First-principles data

Formula & Symmetry & System & Functional & Result \\
\hline
Ti3CoPd2Ge3 & Amm2 & (110) surface, 5.3 Å film & PBE & surface energy σ 1.78 J/m² \\
cubic ordered CsBr0.75Cl0.25 & Im-3m & - & PET-OMat-S (machine-learned potential) & arithmetic mean of the Voigt and Reuss shear moduli 6.68 GPa; VRH-averaged elastic modulus E 17.06 GPa; highest zone-center phonon frequency of the computed cell 76.61 cm⁻¹; ΔH_mix relative to CsCl (Pm-3m) and CsBr (Pm-3m) 4.844 meV atom⁻¹; Poisson's ratio (Voigt–Reuss–Hill average) 0.277; longitudinal wave velocity of the polycrystalline aggregate 2.308 km/s \\